r2SCAN meta-GGA gives Se segregated to a substitutional site at the Σ5 (310)[001] STGB in fcc Cu (1 Se/(0.20 nm² GB), tension ⊥ GB, T = 0 K, fixed lateral cell, 40-site bicrystal, min. width 3.6 Å, GB–GB distance 12 Å, ε vs. clean bicrystal length, tension > 0) a tensile stress at 0% strain of -4.4 GPa, a tensile stress at 3% strain of 1.2 GPa, a tensile stress at 6% strain of 5.8 GPa, a tensile stress at 9% strain of 9.2 GPa, a tensile stress at 12% strain of 11.3 GPa and a tensile stress at 12.75% strain of 11.4 GPa.
DFT (PBEsol) gives F on O's site next to a vacancy of O in alpha-Al2O3 (R-3c) (in the lowest form on its migration path) (remark: the pair may not be bound; a rival form or path lies close; not checked against measurements) an Ω_rel for q = +3 with E_F at the valence-band maximum of 6.5 Å³ and a relaxation volume for q = +3, E_F at the CBM of 31.1 Å³.
CCSD(T)//ωB97X-D3(BJ) gives the gas-phase electron-impact dissociative ionization e + GeClI2 → GeI2⁺ + Cl + 2e (remark: not checked against measurements) a reaction threshold energy from thermochemistry at 0 K of 11.09 eV.
DD-r2SCAN gives a substitutional Fe impurity at the Hf site in monoclinic HfO2 (P21/c) (M_tot = 5 μ_B at q = +1, M_tot = 4 μ_B at q = 0) (remark: the spin is unsure; a lower electronic state was found; the host also self-traps holes; such values missed their lab check) a vertical optical transition energy for hole ionization at q = +1 of 2.51 eV.
r2SCAN meta-GGA predicts that Ni at the Σ3 (112)[1-10] symmetric tilt grain boundary in bcc Mo (substituting on the most compressed Mo site, one solute atom per 0.73 nm²) (remark: this method missed its lab check) has a solute segregation energy, referenced to a substitutional site in bulk Mo (negative values favour segregation) of 0.00 eV.
r2SCAN-D4//ωB97X-D3(BJ) gives the gas-phase dissociative ionization e⁻ + Ga(hfac) → Ga⁺ + hfac + 2 e⁻ (hfac: hexafluoroacetylacetonato) (remark: not checked against measurements) a reaction threshold energy from thermochemistry at 0 K of 10.77 eV.
r2SCAN+rVV10 predicts that m-phase ZrO2 (P21/c) containing yttrium at 12.5% and niobium at 12.5% of all cations (fully relaxed, single Zr24Y4Nb4O64 SQS) (remark: not checked against measurements) has an energy difference from the polar Pca2_1 phase, E − E(Pca2_1) of -15.8 meV per formula unit.
CCSD(T)//ωB97X-D3(BJ) predicts that the gas-phase ion-pair formation e⁻ + MoO2ClBr → MoO2Cl⁺ + Br⁻ + e⁻ (remark: not checked against measurements; some of this molecule's thresholds have a large triples correction) has a reaction threshold energy from thermochemistry at 0 K of 9.60 eV.
unimolecular rate theory on CCSD(T)//PBE0-D3(BJ) predicts that gaseous N2O (10 Pa in 100 Pa of N2) (remark: the same calculation in ωB97M-V missed its lab check on main-group rates; the fastest channel needs a change of spin, so may be far slower) has a log10(k_max / s⁻¹) for total one-step unimolecular decomposition at 100 °C, with k_max an upper bound of -11.8, a log10(k_max / s⁻¹) for total one-step unimolecular decomposition at 200 °C, with k_max an upper bound of -7.4, a log10(k_max / s⁻¹) for total one-step unimolecular decomposition at 300 °C, with k_max an upper bound of -4.6, a log10(k_max / s⁻¹) for total one-step unimolecular decomposition at 400 °C, with k_max an upper bound of -2.6 and a temperature giving an upper bound of 0.01 s⁻¹ on the total first-order rate constant for one-step unimolecular decomposition of 435 °C.
r2SCAN + transition-state theory with r2SCAN vibrations gives the Si adatom on a CuAl2-type Ta2Si(110) surface terminated by both Si and Ta atoms (unreconstructed surface, lowest-energy termination) (remark: this method missed its lab check on pure metals' adatoms; this ideal face wouldn't be stable in equilibrium) a log10 D of the defect itself, not weighted by its concentration, in cm²/s at 300 °C across [001] of -11.1.
transition-state theory on r2SCAN+rVV10 gives the reaction Si-N + HF → Si-F + H-N of one molecule with one Si-N bond in a-SiOCN (11 at.% H, Si40O40N18C10H14 supercell) (for a single 1.73 Å bond selected for its low transition-state energy, attacked Si coordinated by 3 O and 1 N, leaving N by 1 H and 2 Si at 116° and 116° to that bond) (remark: not checked against measurements; the glass is a bond-switching model; the highest of 2 saddles; no tunnelling or back reaction) a log10 prefactor (s⁻¹, incl. ZPE term, 900 °C) of 12.5.
r2SCAN meta-GGA predicts that a free-standing 1.7 nm thick (001) film of TiSi2 (Fddd) (with a the shortest axis and c the longest, 8 atomic layers, with 5.1 H atoms/nm² adsorbed in an ordered layer on the top face, 300 K, current along [1-10], by projection on atomic spheres) has a ballistic conductance fraction on the H adatoms of 0.2 %, a relative contribution of atomic layer 1 from the top (titanium and silicon) to the ballistic conductance of 14.4 %, a relative contribution of atomic layer 2 from the top (titanium and silicon) to the ballistic conductance of 10.8 %, a relative contribution of atomic layer 3 from the top (titanium and silicon) to the ballistic conductance of 11.0 %, a relative contribution of atomic layer 4 from the top (titanium and silicon) to the ballistic conductance of 10.8 % and a relative contribution of atomic layer 5 from the top (titanium and silicon) to the ballistic conductance of 10.9 %.
DD-r2SCAN predicts that a substitutional As impurity at the Si site in β-Si3N4 (P63/m) (minimum-energy configuration at every charge state) (remark: not checked against measurements) has a lowest eigenvalue of the elastic dipole tensor in charge state -1, with the Fermi level at the VBM (positive for lattice expansion) of -0.1 eV, a middle eigenvalue of the elastic dipole tensor, charge state -1, E_F at the valence band maximum (positive for lattice expansion) of 4.9 eV and a highest elastic dipole principal value for the defect with charge -1, Fermi level at the top of the valence band (expansion positive) of 19.1 eV.
DFT-LDA gives wurtzite-structure GaN with 16.7% of its cation sites occupied by B ((0001) thin film under +3% biaxial strain, one quasirandom Ga40B8N48 supercell, monodomain state) (remark: not checked against measurements) an e33 piezoelectric coefficient of 1.17 C/m², an e31 piezoelectric coefficient of -0.04 C/m², an e15 piezoelectric coefficient of -0.07 C/m² and an e31,f piezoelectric coefficient of a substrate-clamped film of -0.32 C/m².
RPBE//PBE0-D3(BJ) gives the gas-phase reaction Al(CH3O)I2 → AlHI2 + HCHO (remark: the same calculation in ωB97M-V missed its lab check on main-group barriers; the saddle lies below the separated products) a ΔH‡(298 K), single step of 167.2 kJ/mol.
optB88-vdW//rev-vdW-DF2 gives PH(ads) on CoSi2(111) with Si termination (remark: the same calculation in rev-vdW-DF2 missed its lab check) a reaction energy of formation from gaseous PH3 and gaseous H2 of -0.83 eV.
RPBE//r2SCAN+rVV10 gives the reaction C3H8ClSi* + H2O → SiMe3Cl + OH* at a full inhibitor layer of chlorotrimethylsilane (bound by SiMe3Cl → SiC3H8Cl* + ½ H2; 1.9 per nm²) on clean Ru(0001) surface (1.57 nm² surface unit cell) (remark: r2SCAN+rVV10 missed its lab check on layers' densities and losses; a barrierless path may exist; other bonds change too; some of the layer's molecules broke further as it was packed; the reference surface relaxed to a lower form; the surface rearranged as it relaxed) a largest step barrier relative to a minimum on the path of 0.51 eV.
ωB97X-D3(BJ) gives gaseous GaCl(PH3)⁺ (doublet, cation of: chloro(phosphine)gallium) a ZPE of 0.770 eV, a lowest harmonic vibrational frequency of 37 cm^-1 and an ω_max (harmonic) of 2562 cm^-1.
PBE0-D3(BJ)//ωB97X-D3(BJ) predicts that Br⁺ fragment ion production via e⁻ + RuClBr2 → RuClBr + Br⁺ + 2e⁻ in the gas phase (remark: not checked against measurements) has a reaction threshold energy from thermochemistry at 0 K of 13.77 eV.
r2SCAN meta-GGA gives the Σ61 (954)[-111] symmetric tilt grain boundary in fcc Rh a largest cavity radius, center to nearest nucleus of 2.21 Å.
r2SCAN on HSE06 geometries gives Al on Hf's site next to a vacancy of O in HfZrO4 (Pc) (polar orthorhombic phase, Hf and Zr in alternate (001) planes, charge +2, spin 1/2, on the O site with 2 Hf and 2 Zr at a mean 2.19 Å, about C1 symmetry, nucleus: Zr with 7 O at 2.01 to 2.36 Å, 2.36 Å from the atom with the most spin) (remark: the isotropic part is numerically unsure by about 3 MHz; the isotropic part lacks core polarization; in a test radical the isotropic part was over 25% off the all-electron value) an isotropic component of the ⁹¹Zr hyperfine tensor of 2.16 MHz.
r2SCAN meta-GGA predicts that self-trapped holes (a peroxide at charge +2) in amorphous In-Ga-Zn oxide (In:Ga:Zn = 2:3:1) (charge +2, as a peroxide ion, with O bonded to Ga at 1.92 Å, Ga at 2.06 Å, In at 2.18 Å, and O bonded to Ga at 1.90 Å, In at 2.42 Å) (remark: a learned potential made the glass; the holes would rather be in the valence band) has an interatomic distance in the O–O bond of 1.525 Å, a highest harmonic LVM wavenumber of the defect in a rigid host of 825 cm^-1 and a mean Bader charge on those oxygen atoms of -0.72 e.
ωB97M(2)//PBE0-D3(BJ) predicts that the gas-phase reaction Ti(NMe2)3(OtBu) → Ti(NMe2)3(OH) + Me2C=CH2 (remark: not checked against measurements) has a ΔH_rxn at 298 K of 80.7 kJ/mol.
ωB97M-V/C-PCM//B3LYP-D4 gives the aqueous cleavage of the Si-N bond of Si(NH2)2(OH)-NHSiH3 (a cluster model of silicon nitride) by water (3 further explicit waters, in pure water, associative path) (remark: this method missed its lab check) a Gibbs free energy of association of the separated reactants into the reactant complex at 25 °C of 35.6 kJ/mol, a Gibbs free energy of the first transition state (Si-O bond formation) relative to the separated reactants at 25 °C of 70.3 kJ/mol, a relative Gibbs energy of intermediate 1 (adduct, 25 °C, separated reactants = 0) of 68.7 kJ/mol, a G_rel of intermediate 2 (adduct, 25 °C, reference: reactants at infinite separation) of 0.7 kJ/mol, a ΔG(TS3, H transfer) vs. separated reactants at 25 °C of 36.8 kJ/mol and a Gibbs free energy of the third intermediate (adduct) relative to the separated reactants at 25 °C of 37.1 kJ/mol.